Calculations on NaPo (P63/mmc, no. 194) with anisotropic Eliashberg theory in PBEsol yield a superconducting transition temperature from anisotropic Eliashberg theory of 1.9 K.